Computed values

formula  symmetry  system  functional  result  measured
SnN₂Se₂  No. 12  -  r²SCAN+rVV10  average volume per atom 24.7 Å3/atom  -
GdIn3  Pm-3m  -  r2SCAN  second-order elastic constant C11 98.0 GPa; second-order elastic constant C12 40.4 GPa; second-order elastic constant C44 31.9 GPa  -
Cr₃Se₄  No. 164  -  r²SCAN+rVV10  ρλ along the worst axis 104 ×10⁻¹⁶ Ω m²; transport spin polarization P_t 100 %  -
Tl₂Ag₃(PO₄)₃  No. 15  -  r2SCAN  E(VB) − E(VB−1) 0.00 eV  -
La₂Rh₄CuSn₃  No. 115  -  r2SCAN  theoretical band gap in the presence of spin-orbit coupling 0.00 eV  -
NbCo₂B₂  No. 11  -  r2SCAN  L* value 79; a* (CIELAB colour) 1; colour coordinate b* 3; chroma in the CIE L*a*b* colour space 3  -
Al₂CrF₉  No. 164  -  r²SCAN+U  electron effective mass m* 5.70 m0  -
Cd₃O₂  No. 9  -  r2SCAN  minimum Cd–O interatomic distance 2.17 angstrom  -
CaZrSi₂O₇  No. 5  -  r2SCAN  Zr quadrupolar coupling constant C_Q (absolute value) 26.7 MHz; highest ν_NQR(Zr) 7.13 MHz; V_zz(Si) 1.91 ×10²¹ V/m²; EFG asymmetry parameter η at the Si site 0.77  -
C3H6N4O3  C2/c  -  r²SCAN+rVV10  formation energy per atom -0.64 eV atom⁻¹  -
ErAcNpO₆  No. 163  -  r2SCAN  m*_DOS (electrons) 20 m0; effective density of states at the conduction band edge at 300 K 2.2e+21 per cm³; E(next same-spin CB) − E(lowest CB) 0.00 eV; energy of the opposite-spin conduction band minimum above the CBM 0.08 eV; hole DOS mass m_dh 21 m0; effective DOS N_v (T = 300 K) 2.5e+21 per cm³  -
Na₂BeGeO₄  No. 14  -  r2SCAN  second-order elastic constant C46 -8.3 GPa  -
Y₂Zn₃Ga₂  No. 12  -  r2SCAN  average atomic basin volume of yttrium from Bader analysis 16.7 Å^3; average atomic basin volume of zinc from Bader analysis 18.3 Å^3; average atomic basin volume of gallium from Bader analysis 22.3 Å^3  -
BiGa₂Se₄  No. 126  -  r²SCAN+rVV10  shear modulus G 20.6 GPa; Young's modulus 48.8 GPa; Poisson's ratio 0.19; volumetric mass density 5.85 g/cm3; bulk modulus B 24.9 GPa; universal elastic anisotropy index 0.47  -
Ag5In  Cmmm  -  r2SCAN  small-sphere absorption in water over the 400–700 nm range 25 μm²/μm³; small-sphere absorption in water over the 700–1350 nm range 1.0 μm²/μm³  -
GdTc4Ge2  Cmmm  -  r2SCAN  ρλ along the worst axis 45.4 ×10⁻¹⁶ Ω m²  -
Y₄PdC₂  No. 63  -  r2SCAN  formation energy per atom -0.49 eV atom⁻¹  -
kesterite Cu₂ZnSnSe₄  No. 82  -  HSE06 + SOC  electron effective mass m* 0.11 m0  -
Ba₂LaGaS₅  No. 36  -  r²SCAN+rVV10 shifted to the HSE06 gap  theoretical absorption onset relative to the band gap 0.20 eV; threshold energy for direct absorption of 10 per micrometer 4.13 eV; absorption coefficient at 589 nm from direct transitions 0.00 per μm; η_max of an ideal 0.5 μm thick solar cell (direct transitions only) 9.8 %  -
ZrV₂Mo  No. 71  -  r2SCAN  average volume per atom 16.7 Å3/atom  -
Mg2SnS  R-3m  119Sn Mössbauer spectrum  r2SCAN  chemical isomer shift of tin relative to SnO₂ or CaSnO₃ 2.31 mm/s; nuclear quadrupole splitting of Sn 2.74 mm/s; V_zz(Sn) -33.0 ×10²¹ V/m²; EFG asymmetry parameter η at the Sn site 0.00  -
PbTa2V2O11  R-3m  -  r²SCAN shifted to the HSE06 gap  refractive index at 589 nm (E ⊥ c) 2.15; real part of the refractive index for E ∥ c at 589 nm 2.18  -
marcasite-type FeSe₂  No. 58  -  r2SCAN  formation energy per atom -0.30 eV atom⁻¹  formation enthalpy -108.7 kJ/mol, or -0.37553 eV/atom (298 K)
KPb₂P₅O₁₅  No. 7  -  r²SCAN shifted to the HSE06 gap + SOC  RI at 589 nm (along a) 1.74; refractive index n along [010] at λ = 589 nm 1.75; n(589 nm, E ⊥ ab) 1.75  -
RbInTe₂  No. 140  -  r²SCAN+rVV10  bulk modulus B_0 21 GPa  -
Sr₃Ag₃In₈  No. 71  -  r2SCAN  average volume per atom 25.9 Å3/atom  -
Y₄Ag₃Al  No. 123  -  r2SCAN  bare conduction-electron plasma energy E_p 3.71 eV; minimum unscreened plasma energy over polarizations 3.16 eV; position of the lowest plasmon resonance 11.65 eV; LSPR quality factor −ε′/ε″ (λ = 633 nm) 0.27; solar absorptance of an opaque sample 43 %; visible transmittance T_vis at a film thickness of 10 nm 36 %  -
Eu₂SnO₄  No. 55  -  r2SCAN  ρλ along the worst axis 138 ×10⁻¹⁶ Ω m²; transport spin polarization P_t -64 %  -
MgH4S2Cl2  C2/m  -  r²SCAN+rVV10  formation energy per atom -0.80 eV atom⁻¹  -
SrAu₁₀Al₂  No. 69  -  r2SCAN  Al quadrupolar coupling constant C_Q (absolute value) 1.65 MHz; highest ν_NQR(Al) 0.451 MHz  -
Ti₃Ni₃Pt₂  No. 47  -  r2SCAN  second-order elastic constant C44 91.7 GPa; second-order elastic constant C55 111 GPa; second-order elastic constant C66 108 GPa  -
LaPd₄Al  No. 65  -  r2SCAN  plasma frequency 3.81 eV; √⟨v_F²⟩ 5.88 ×10⁵ m/s; ρ_0 × λ 21.1 ×10⁻¹⁶ Ω m²; ω_p,min 3.20 eV; maximum Drude plasma frequency 4.40 eV; resistivity–mean free path product along the best axis 15.6 ×10⁻¹⁶ Ω m²  -